| Compound | Space group | System | Method | Remark | Result |
|---|---|---|---|---|---|
| BaIrGa6 | P4/mmm | K_Ba center, 1 of 4 replaced | GGA-PBEsol | - | D(E) averaged from about 0.4 eV below to about 0.4 eV above EF 0.390 states/eV per atom |
| CaAg2Ga | R-3m | (10-10) surface, 6.5 Å film | r²SCAN+D3(BJ) | - | vacuum work function 3.25 eV |
| Ga2AlNP2 | P3m1 | - | LDA | doubtful: it includes the strain energy of another functional's geometry | ΔEf -0.45 eV atom⁻¹ |
| Pt2CuIn4 | R-3m | - | r²SCAN+SOC | - | theoretical E_gap 0.00 eV |
| Ta5Nb2MoC8 | C2/m | Sc_Ta center (site 1 of 4), 1 of 10 replaced | MVS | - | D(E) averaged from about 0.4 eV below to about 0.4 eV above EF 0.306 states/eV per atom |
| AlGeTe3 | P-31m | - | HSE06+D3 | doubtful | electron effective mass m* 0.41 m_e |
| KNaNbOF5 | P4/nmm | - | r²SCAN | - | ΔEf -3.26 eV atom⁻¹ |
| A15 V3Pd | - | Na_V center, 1 of 24 replaced | r²SCAN | - | a 4.799 angstrom; average nearest-neighbor distance at the 14-coordinate dopant site 2.839 angstrom; change in average atomic volume 1.113 % |
| (11-20)-oriented Hf4C3 surface | R-3m | 8.2 Å thin film | rVV10 | doubtful: it includes the strain energy of another functional's geometry | specific surface energy 3.13 J/m^2 |
| Cu2PdGeSe4 | I-42m | Sb substituting for Se, 1 in 16 | HSE06 | - | substitution energy 0.53 eV |
| Hf2WTiO8 | Cmm2 | - | GGA-PBEsol | - | bulk modulus K 232 GPa |
| PtAg3 | C2/m | (010) surface, 7.1 Å film | GGA-PBEsol | - | vacuum work function 4.55 eV |
| NaScS2 | R-3m | As_S center, 1 of 14 replaced | r²SCAN+D3(BJ)-ATM | - | net μ_spin per cell 1 μ_B; maximum local spin moment 0.388 μ_B |
| MgP4 | P-1 | As substituting for P (4-fold site), 1 in 24 | LDA | doubtful: it includes the strain energy of another functional's geometry | substitution energy 0.29 eV |
| Sr2ZnPBi | P21/m | (010) surface, 8.9 Å film | HSE06 | - | electron affinity 3.03 eV |
| MnS6F2 | C2/m | - | HSE12s | not the ground state | hole effective mass (harmonic mean over directions) 2.173 m_e; maximum local spin moment 4.508 μ_B |